First-principles data

formula; symmetry; system; method; remark; surface formation energy [J m⁻²]
CaIr2Ge2; I4/mmm; (105) surface; r2SCAN+rVV10; -; 1.5
Sr2CuO2Cl; R-3m; (0001) surface; r2SCAN+rVV10; may be polar; 1.6